Simulation summary

crystal; space group; functional; plasma frequency [eV]; rms Fermi velocity [×10⁵ m/s]; resistivity times mean free path [×10⁻¹⁶ Ω m²]; lowest plasma frequency [eV]; highest plasma frequency [eV]; resistivity times mean free path along best axis [×10⁻¹⁶ Ω m²]
Hf3GeN; Cmcm, no. 63; DFT-r2SCAN; 3.41; 4.18; 19.2; 2.45; 4.53; 11.6